Calculated properties

## BaGeF6 (space group R-3m, #166)
r²SCAN+rVV10 results
ΔH_f: -3.4 eV atom⁻¹

## Li6ZnGeSi2Te2Se8 (space group P21)
r²SCAN+rVV10 results
ΔH_f: -0.9 eV atom⁻¹

## PbVNi2 (space group Pmmn, #59)
r²SCAN results
ΔH_f: 0.0 eV atom⁻¹

## Ti10NbV17S48 (space group C2/m)
r²SCAN results
ΔH_f: -1.3 eV atom⁻¹

## CdAs2 (space group I4122, #98)
r²SCAN+rVV10 results
ΔH_f: -0.1 eV atom⁻¹
measured: formation enthalpy = -17.6 kJ/mol (298.15 K)

## BiScNa (space group I4/mmm, #139)
r²SCAN+rVV10 results
ΔH_f: -0.5 eV atom⁻¹

## NiAgF3 (space group Pnma, #62)
r²SCAN results
ΔH_f: -1.8 eV atom⁻¹

## cubic perovskite MnSrO3
r²SCAN+U results
ΔH_f: -2.5 eV atom⁻¹